{"formula": "cubic Sc₂O₃", "case": "lanthanum diffusing interstitially, path: the lowest for long-range travel, charge +3", "xc": "DFT-PBEsol", "remark": "a rival form or path lies close; not checked against measurements", "lowest principal value of the elastic dipole difference, saddle point minus orientation-averaged ground state (positive = expansive) [eV]": 2.1, "middle principal value of the elastic dipole difference between the transition state and the orientational average of the ground state, positive for expansion [eV]": 8.1, "maximum eigenvalue of the elastic dipole difference P_saddle − ⟨Pgs⟩, with ⟨ ⟩ the average over orientations (positive = expansive) [eV]": 12.0}